According to RPBE on r2SCAN geometries, dissolved Re in Hf (space group P63/mmc) (remark: the same calculation in r2SCAN missed its lab check on differences between solutes) has an equilibrium vacancy-mechanism diffusion activation energy Q, measured from its lowest-energy site of 3.00 eV.
According to r2SCAN, Na impurity in Ti (space group P63/mmc) (remark: this method missed its lab check on differences between solutes; this route is in doubt) has an equilibrium vacancy-mechanism diffusion activation energy Q, measured from its lowest-energy site of 2.63 eV.
At the PBEsol on r2SCAN geometries level, Ca impurity in Al (space group Fm-3m) (remark: the same calculation in r2SCAN missed its lab check on differences between solutes) shows an equilibrium vacancy-mechanism diffusion activation energy Q, measured from its lowest-energy site of 1.08 eV.
According to RPBE on r2SCAN geometries, Zr impurity in W (space group Pm-3n) (remark: the same calculation in r2SCAN missed its lab check on differences between solutes) has an equilibrium vacancy-mechanism diffusion activation energy Q, measured from its lowest-energy site of 6.39 eV.
According to PBEsol on r2SCAN geometries, In impurity in Zr (space group P63/mmc) (remark: the same calculation in r2SCAN missed its lab check on differences between solutes) has an equilibrium vacancy-mechanism diffusion activation energy Q, measured from its lowest-energy site of 2.94 eV.
According to optB86b-vdW on r2SCAN geometries, Be impurity in Ir (space group Fm-3m) (remark: the same calculation in r2SCAN missed its lab check on differences between solutes) has an equilibrium vacancy-mechanism diffusion activation energy Q, measured from its lowest-energy site of 3.53 eV.
At the optB86b-vdW on r2SCAN geometries level, Hf impurity in Au (space group Fm-3m) (remark: the same calculation in r2SCAN missed its lab check on differences between solutes) shows an equilibrium vacancy-mechanism diffusion activation energy Q, measured from its lowest-energy site of 2.02 eV.
At the r2SCAN level, dissolved Y in Rh (space group Fm-3m) (remark: this method missed its lab check on differences between solutes) shows an equilibrium vacancy-mechanism diffusion activation energy Q, measured from its lowest-energy site of 3.14 eV.
At the PBEsol on r2SCAN geometries level, Fe impurity in Ag (space group Fm-3m) (remark: the same calculation in r2SCAN missed its lab check on differences between solutes) shows an equilibrium vacancy-mechanism diffusion activation energy Q, measured from its lowest-energy site of 1.87 eV.